When Sr4Mg3Ga5 (P63/mmc) (face: (0 0 1)) is calculated with r2SCAN+rVV10, with faces that a learned potential relaxed and DFT didn't, the formation energy of a 5 nm particle, from slabs that a learned potential relaxed and DFT didn't is -0.184 eV per atom.

When tetragonal Cu$_{2}$CdGeSe$_{4}$ is calculated with r2SCAN, with faces that a learned potential relaxed and DFT didn't, the formation energy of a 5 nm particle, from slabs that a learned potential relaxed and DFT didn't is -0.312 eV per atom.